wurtzite CdS (P6$_3$mc), substitutional Sn on the S site
functional: DD-RSH-CAM
remark: this charge state isn't settled
shortest Sn–Cd separation, defect charge 0: 2.75 Å
magnitude of the Sn displacement from its lattice site for defect charge 0: 0.05 Å
shortest Sn–Cd separation, defect charge -1: 2.68 Å
magnitude of the Sn displacement from its lattice site for defect charge -1: 0.07 Å

zincblende CdTe, substitutional Sn on the Te site
functional: DD-RSH-CAM
shortest Sn–Cd separation, defect charge -1: 2.70 Å
magnitude of the Sn displacement from its lattice site for defect charge -1: 0.10 Å
shortest Sn–Cd separation, defect charge -2: 2.67 Å
magnitude of the Sn displacement from its lattice site for defect charge -2: 0.11 Å